First-principles data

monocation [Ca(C2H7O7P2)(H2O)5]⁺ in water solution, distorted pentagonal bipyramidal, singlet, ligand bound by 2 phosphoryl O, protonated at alcohol O and phosphoryl O ×3; ligand, in any protonation state: 1-hydroxyethane-1,1-diphosphonate / B3LYP-D4/C-PCM with no outer waters / O-H bond length of the most positive H: 0.974 Å / zero-point energy: 624.1 kJ/mol / coordination number of Ca: 7
amorphous InGaZnO4 surface at a coverage of 6.9 OH per nm², N atom (in C8H19N2Ta; bonded to 2 C and Ta) of the adsorbed product of the step O-H* + O-Ta(NtBu)(NEt2)2* → (O)2Ta(NtBu)(NEt2)* + HNEt2 (earlier: Ta(NtBu)(NEt2)3 binds at O-H and loses NEt2 as HNEt2), 0.86 nm⁻² coverage / r²SCAN ΔSCF on r²SCAN+rVV10 geometries (remark: not checked against measurements; one small patch, and a learned potential made the glass; the surface is metastable, as it has a lower form; the product may have lower forms) / core-level N 1s binding-energy shift (relative to N bonded to 2 C and Ta in gaseous Ta(NtBu)(NEt2)3): -0.74 eV / initial-state part of the N 1s shift (relative to N bonded to 2 C and Ta in gaseous Ta(NtBu)(NEt2)3): -0.03 eV / final-state (screening) part of the N 1s shift (relative to N bonded to 2 C and Ta in gaseous Ta(NtBu)(NEt2)3): -0.71 eV